Simulation summary

At the r2SCAN level, the (10-11) face of In6Bi [R-3] (top layer In, then In and In) shows an azimuthally averaged tensile surface stress of 0.6 N/m. At the r2SCAN level, the (01-12) face of Sc4RhPt2Zn [R-3m] (top layer a half layer of Pt, then 2 Sc) shows an azimuthally averaged tensile surface stress of 2.3 N/m.